According to HSE06 on r2SCAN+rVV10 geometries, P42/nmc-phase Hf₀.₅Zr₀.₅O₂ whose cation sites are 12.5% Sc and whose O sites are 3.12% vacant, the vacancies compensating the dopant (lattice-matched to the polar phase's (111) plane under 0% biaxial strain, own minimum-energy orientation, cation disorder from a single Hf₁₄Zr₁₄Sc₄O₆₂ SQS) (remark: not checked against measurements) has a ΔE_HOMO relative to the polar Pca2_1 film, aligned at the anions of -0.09 eV and a conduction-band offset relative to the polar Pca21 film (anion-aligned) of 0.37 eV.